First-principles data

Within DFT-r2SCAN, tetragonal Ca$_{2}$Pd$_{3}$AgGa$_{4}$ (P$\bar{4}$m2) (+0.5% (001) biaxial strain) is found to have a strain normal to the (001) plane of -0.729 %. Within BEEF-vdW, orthorhombic BeHgCuSe$_{3}$ (Imm2) is found to have a density of states within about 0.2 eV of the Fermi level of 0.383 states/eV per atom.